[binary-encounter-Bethe (BEB) theory on G0W0 levels//ωB97X-D3(BJ)] gaseous C2F6, name: hexafluoroethane (remark: not checked against measurements): total electron-impact ionization cross section at 15 eV = 0.0108 Å², total electron-impact ionization cross section at 20 eV = 0.743 Å², total electron-impact ionization cross section at 30 eV = 3.47 Å², total electron-impact ionization cross section at 50 eV = 6.95 Å², total electron-impact ionization cross section at 70 eV = 8.58 Å², total electron-impact ionization cross section at 100 eV = 9.47 Å²
[binary-encounter-Bethe (BEB) theory on Hartree-Fock orbitals with an ωB97M-V threshold] gaseous CoF2(OH), name: difluoro(hydroxo)cobalt (remark: not checked against measurements): total electron-impact ionization cross section at 15 eV = 0.0655 Å²
[binary-encounter-Bethe (BEB) theory on G0W0 levels//ωB97X-D3(BJ)] gaseous B(CF3)Cl2, name: dichloro(trifluoromethyl)borane (remark: not checked against measurements): total electron-impact ionization cross section at 15 eV = 0.586 Å², total electron-impact ionization cross section at 20 eV = 2.77 Å², total electron-impact ionization cross section at 30 eV = 6.80 Å², total electron-impact ionization cross section at 50 eV = 10.8 Å², total electron-impact ionization cross section at 70 eV = 12.1 Å², total electron-impact ionization cross section at 100 eV = 12.4 Å²